DFT results

At the DFT-PBE level, ordered In₀.₅Ga₀.₅P₀.₇₅Sb₀.₂₅ (Amm2) shows an a of 4.183 Å, a lattice constant b of 8.320 Å, a c-axis length of 11.91 Å, a mass density of 4.678 g/cm^3, a mean nearest-neighbor separation of 2.497 Å and a distance from phosphorus to the closest atom in its first coordination shell of 2.408 Å. At the GW (G0W0@PBE) level, h-ScN (P63/mmc) shows a calculated lowest direct band-gap energy E_dir of 2.204 eV. As measured, ScN (rock-salt, Fm-3m) has a smallest direct gap of 2.1 eV. According to DFT-PBE, GeYInSe4 (I-4m2) has a V/N of 26 Å3/atom. According to GW (G0W0@PBE), ordered PbZr₀.₅Ti₀.₅O₃ (Amm2) has a calculated band-gap energy of 2.8 eV. According to DFT-PBEsol, YAuSb2 (P4/nmm) has a density of states within about 0.2 eV of the Fermi energy of 0.321 states/eV per atom. At the DFT-PBE level, SnSi4C5 (I-4m2) shows a lowest q = 0 optical phonon frequency ν_opt (minus sign if imaginary) of 139.4 1/cm. According to PBE+D3, ordered Ga₀.₅Al₀.₅P₀.₂₅Sb₀.₇₅ (Pm) (+0.75% equibiaxial strain in (001)) has a strain energy of 0.932 meV per atom and an average in-plane stress (σxx + σyy)/2 (tensile > 0) of 0.873 GPa. According to DFT-PBEsol, Ti3Ta3Al2C4 (P-3m1) has a compression modulus of 198 GPa.